Computed values

* an O vacancy with added N near the interface of amorphous Al2O3 on amorphous InGaZn4O7, 6.4 Å into the amorphous InGaZn4O7 from interface 1: HSE06 (remark: one site in one model; a metastable level; includes a wider rearrangement of the stack; this method missed its lab check) E(+4/+3) − E$_V$, with E$_V$ of amorphous InGaZn$_4$O$_7$ 1.19 eV, E(+3/+2) − E$_V$, with E$_V$ of amorphous InGaZn$_4$O$_7$ 1.21 eV